Simulation summary

crystal  system  method  remark  result
4H-SiC–a-BeO$_{0.61}$N$_{0.26}$ interface  -  r2SCAN with hybrid band edges  a learned potential made the glass; this method failed a lab check: barrier for electrons  conduction band offset (CBO, BeO0.61N0.26 relative to 4H-SiC) 1.659 eV
bismuth replacing silicon at the interface between TiSi(101) and Si(001)  incorporated dose: 1.69x10^14 at/cm2  HSE06 hybrid DFT  a nearly equal site gives another shift; an idealized interface; the same calculation in r2SCAN failed its lab check  Schottky barrier height for electrons 0.25 eV; φ$_{B}$,p 0.91 eV
S in place of Ge or Si at the interface of Si0.75Ge0.25 on Si(001)  1.69×10¹⁴ per cm²  HSE06 hybrid DFT  the alloy is an ordered stand-in  relative energy when substituting for Si in the bulk-like region of Si (main interface site = 0) 0.07 eV; energy of the Si-site substitutional defect in the first atomic layer on the Si$_{0.75}$Ge$_{0.25}$ side, relative to the primary interface site 0.05 eV; substitutional impurity energy on the germanium site in the second atomic plane of Si$_{0.75}$Ge$_{0.25}$, referenced to the principal interface site 0.00 eV; energy for Ge-site substitution in the Si$_{0.75}$Ge$_{0.25}$ interior with respect to the main interfacial site -0.01 eV
Fm$\bar{3}$m germanium telluride (100) with a Pnma LaAsTe (101) overlayer  -  r2SCAN+rVV10  -  work of separation 0.52 J/m2; shortest nearest-neighbour distance across the interface 2.81 Å; interface dipole Δ -0.16 eV
interface between YCu$_{5}$ and AlGaAs$_{2}$ (001)  -  r2SCAN meta-GGA  -  interface energy E$_{int}$ 0.22 J/m2
interface between osmium diboride and zinc oxide (0001)  -  r2SCAN with HSE06 band edges  this method failed its lab check  Schottky barrier Φ$_{n}$ -0.54 eV; Schottky barrier Φ$_{p}$ 3.04 eV
molybdenum diselenide monolayer supported on cobalt disilicide (111)  -  r2SCAN+rVV10 with HSE06 band edges  this method failed a lab check: a barrier's change between two contacts, against spectra  Schottky barrier Φ$_{n}$ 1.172 eV; Schottky barrier Φ$_{p}$ 0.633 eV
P63mc CdS(11-20) on R-3c AlF3(01-12)  -  r2SCAN+rVV10 with HSE06 band edges  -  VBO (CdS − AlF$_{3}$) 4.82 eV; CBO (CdS − AlF$_{3}$) -3.74 eV
Hg0.625Cd0.375Te/Hg0.3125Mg0.6875Te on Hg0.25Cd0.75Te(001)  -  HSE06+SOC  -  CBO (Hg$_{0.3125}$Mg$_{0.6875}$Te − Hg$_{0.625}$Cd$_{0.375}$Te) 0.838 eV; VBO (Hg$_{0.625}$Cd$_{0.375}$Te − Hg$_{0.3125}$Mg$_{0.6875}$Te) 0.519 eV; computed band gap of Hg$_{0.625}$Cd$_{0.375}$Te 0.210 eV; computed band gap of Hg$_{0.3125}$Mg$_{0.6875}$Te 1.566 eV
molybdenum (110) on top of matlockite-type lanthanum oxybromide (001)  -  r2SCAN+rVV10 with HSE06 band edges  -  Schottky barrier Φ$_{n}$ 1.21 eV
IrGe on ZnO(0001)  -  r2SCAN meta-GGA  -  interface energy E$_{int}$ 1.35 J/m2
F$\bar{4}$3m zinc sulfide (110) grown on P$\bar{4}$m2 CdZnTe$_{2}$ (100) [zincblende (110)]  -  r2SCAN+rVV10 with HSE06 band edges  -  VBO (ZnS − CdZnTe$_{2}$) -1.24 eV; CBO (ZnS − CdZnTe$_{2}$) 0.64 eV
I-42d CuInS2(110) on F-43m AlAs(110)  -  r2SCAN+rVV10  this method missed its lab check  CBO (CuInS$_{2}$ − AlAs) -1.03 eV
Pnma Sr$_{3}$SiO (100) with a Fd$\bar{3}$m YRh$_{2}$ (110) overlayer  -  r2SCAN+rVV10  this method failed a lab check: work of separation  work of separation 2.12 J/m2
P6$_{3}$mc cadmium selenide (10$\bar{1}$0) grown on C2/m zinc metavanadate (10$\bar{1}$)  -  r2SCAN+rVV10 with HSE06 band edges  -  VBO (CdSe − ZnV$_{2}$O$_{6}$) 2.53 eV; CBO (CdSe − ZnV$_{2}$O$_{6}$) 0.41 eV
interface between lutetium and 6H-SiC (0001)  -  r2SCAN meta-GGA  -  interface energy E$_{int}$ 0.28 J/m2